the study of a defect (r2SCAN+rVV10, against HSE06's band edges) gives a Se interstitial in Cu2CdGeTe3Se (Cm, no. 8) a formation energy of the defect with the Fermi level at mid-gap, under growth conditions that favour it of 1.88 eV and an interstitial formation energy at mid-gap (elemental reference) of 1.47 eV. the study of a defect (r2SCAN, against HSE06's band edges) gives Rh on Si's site in Cd2SnSiP4 (I-4) a formation energy of the defect with the Fermi level at mid-gap, under growth conditions that favour it of 2.50 eV and a mid-gap defect formation energy minimised over sites and allowed chemical potentials of 2.50 eV. the study of a defect (r2SCAN+rVV10, against HSE06's band edges) predicts that interstitial Br in Sb2Te3 (C2/m) has a formation energy of the defect with the Fermi level at mid-gap, under growth conditions that favour it of 1.55 eV and an interstitial formation energy at mid-gap (elemental reference) of 0.47 eV. the study of a defect (r2SCAN+rVV10, against HSE06's band edges) gives interstitial Ni in Pb2SbI (R-3m) a formation energy of the defect with the Fermi level at mid-gap, under growth conditions that favour it of 1.33 eV and an interstitial formation energy at mid-gap (elemental reference) of 1.00 eV. the study of a defect (r2SCAN, against HSE06's band edges, with one trapped carrier's self-interaction removed) predicts that a Na atom occupying a Cd lattice site in CdGaON (Pca21, no. 29) has a formation energy of the defect with the Fermi level at mid-gap, under growth conditions that favour it of 1.97 eV. the study of a defect (r2SCAN, against HSE06's band edges) predicts that Mn in an interstitial position in MgAl2GeN4 (I-42m, no. 121) has a formation energy of the defect with the Fermi level at mid-gap, under growth conditions that favour it of 5.09 eV and an interstitial formation energy at mid-gap (elemental reference) of 4.61 eV. the study of a defect (r2SCAN+rVV10, against HSE06's band edges) gives a Tl atom occupying an Al lattice site in ordered CuIn0.5Al0.5Te2 (I-4, no. 82) a formation energy of the defect with the Fermi level at mid-gap, under growth conditions that favour it of 0.41 eV. the study of a defect (r2SCAN, against HSE06's band edges) predicts that V on Ga's site in ZnGaPS (R3m) has a formation energy of the defect with the Fermi level at mid-gap, under growth conditions that favour it of 1.30 eV. the study of a defect (r2SCAN, against HSE06's band edges, with one trapped carrier's self-interaction removed) gives a Be atom occupying a B lattice site in calcite-type InBO3 (R-3c, no. 167) a formation energy of the defect with the Fermi level at mid-gap, under growth conditions that favour it of 1.35 eV. the study of a defect (r2SCAN, against HSE06's band edges) gives interstitial H in Ca6Sn2O (Fm-3m) a formation energy of the defect with the Fermi level at mid-gap, under growth conditions that favour it of 0.01 eV. the study of a defect (r2SCAN, against HSE06's band edges) gives Sn in an interstitial position in Ca2Ge7O16 (P-4b2, no. 117) a formation energy of the defect with the Fermi level at mid-gap, under growth conditions that favour it of -0.17 eV and an interstitial formation energy at mid-gap (elemental reference) of -0.32 eV. the study of a defect (r2SCAN, against HSE06's band edges, with one trapped carrier's self-interaction removed) predicts that a Pb atom occupying a Bi lattice site in Bi14WO24 (P1, no. 1) has a formation energy of the defect with the Fermi level at mid-gap, under growth conditions that favour it of 0.34 eV. the study of a defect (r2SCAN, against HSE06's band edges) predicts that a P atom occupying a S lattice site in stannite CuZn2InS4 has a formation energy of the defect with the Fermi level at mid-gap, under growth conditions that favour it of 0.99 eV. the study of a defect (r2SCAN+rVV10, against HSE06's band edges) predicts that a vanadium atom occupying a Se lattice site in In2Se5 (C2/m, no. 12) has a formation energy of the defect with the Fermi level at mid-gap, under growth conditions that favour it of 1.26 eV. the study of a defect (r2SCAN, against HSE06's band edges) predicts that a Cr atom occupying a Lu lattice site in fergusonite LuNbO4 (C2/c, no. 15) has a formation energy of the defect with the Fermi level at mid-gap, under growth conditions that favour it of 1.33 eV. the study of a defect (r2SCAN, against HSE06's band edges) predicts that F in an interstitial position in BeGeN2 (Pna21, no. 33) has a formation energy of the defect with the Fermi level at mid-gap, under growth conditions that favour it of 5.74 eV and an interstitial formation energy at mid-gap (elemental reference) of 1.25 eV. the study of a defect (r2SCAN, against HSE06's band edges) predicts that a Ru atom occupying a Pt lattice site in pyrite-type PtN2 has a formation energy of the defect with the Fermi level at mid-gap, under growth conditions that favour it of 0.29 eV. the study of a defect (r2SCAN+rVV10, against HSE06's band edges) gives N in an interstitial position in BiSb7Te12 (C2/m, no. 12) a formation energy of the defect with the Fermi level at mid-gap, under growth conditions that favour it of 2.96 eV and an interstitial formation energy at mid-gap (elemental reference) of 1.93 eV. the study of a defect (r2SCAN, against HSE06's band edges, with one trapped carrier's self-interaction removed) gives Zn vacancy in CdZn2S3 (Cc) a formation energy of the defect with the Fermi level at mid-gap, under growth conditions that favour it of 1.62 eV. the study of a defect (r2SCAN, against HSE06's band edges) gives a Sn atom occupying a Se lattice site in ordered Mg0.25Zn0.75Se (P-43m, no. 215) a formation energy of the defect with the Fermi level at mid-gap, under growth conditions that favour it of 2.56 eV. the study of a defect (r2SCAN, against HSE06's band edges) gives H in an interstitial position in ordered Sc0.25Ga0.75N (Cm, no. 8) a formation energy of the defect with the Fermi level at mid-gap, under growth conditions that favour it of 0.83 eV. the study of a defect (r2SCAN, against HSE06's band edges, with one trapped carrier's self-interaction removed) predicts that a Si atom occupying a Se lattice site in Zn3BeSe4 (P-43m, no. 215) has a formation energy of the defect with the Fermi level at mid-gap, under growth conditions that favour it of 2.44 eV. the study of a defect (r2SCAN, against HSE06's band edges) predicts that C in an interstitial position in ordered HgGeAs0.5P1.5 (C2, no. 5) has a formation energy of the defect with the Fermi level at mid-gap, under growth conditions that favour it of 3.75 eV and an interstitial formation energy at mid-gap (elemental reference) of 3.75 eV. the study of a defect (r2SCAN+rVV10, against HSE06's band edges) predicts that interstitial Fe in Bi4GeSe7 (P-3m1) has a formation energy of the defect with the Fermi level at mid-gap, under growth conditions that favour it of 0.62 eV and an interstitial formation energy at mid-gap (elemental reference) of 0.34 eV.